r2SCAN+rVV10 run on Cd6GeTe8 in F-43m, #216, (331) face finished: surface energy γ = 0.29 J/m²
r²SCAN run on LuPt5Si in P4/mmm, #123, (001) face finished: surface energy γ = 1.91 J/m²
r²SCAN run on TmPtAs in P-6m2, (0001) surface finished: surface energy γ = 1.36 J/m²
r²SCAN run on Zr4InC2 in P63/mmc, #194, (10-10) face finished: surface energy γ = 1.96 J/m²
r2SCAN+rVV10 run on CaSnTeSe in P4/mmm, #123, (210) face finished: surface energy γ = 0.44 J/m²
r²SCAN run on La2W2O9 in Pbcn, (010) surface finished: surface energy γ = 0.84 J/m²
r2SCAN+rVV10 run on InSb2Se3S3 in P-31m, #162, (0001) face finished: surface energy γ = 0.14 J/m²
r²SCAN run on RuSi15C16 in P3m1, #156, (10-10) face (remark: may be polar) finished: surface energy γ = 2.54 J/m²
r²SCAN run on Sm2FeRh5B2 in P4/mbm, #127, (311) face finished: surface energy γ = 1.60 J/m²
r²SCAN run on Pt3B in P6322, #182, (11-21) face finished: surface energy γ = 1.54 J/m²
r²SCAN run on ErScNi in Pm, #6, (201) face, nonmagnetic calculation finished: surface energy γ = 1.33 J/m²
r²SCAN run on Ni5Pt4 in I4/mmm, (211) surface finished: surface energy γ = 2.05 J/m²
r²SCAN run on Sr8O7(O2) in C2/c, (10-1) surface finished: surface energy γ = 0.63 J/m²
r2SCAN+rVV10 run on Li7Ag5Sc4Sn4O20 in C2/m, #12, (13-1) face finished: surface energy γ = 1.33 J/m²
r2SCAN+rVV10 run on Y2NiBi2 in R3m, #160, (01-15) face, nonmagnetic calculation finished: surface energy γ = 1.15 J/m²
r2SCAN+rVV10 run on PbSn3O8 in P2/m, #10, (100) face finished: surface energy γ = 1.40 J/m²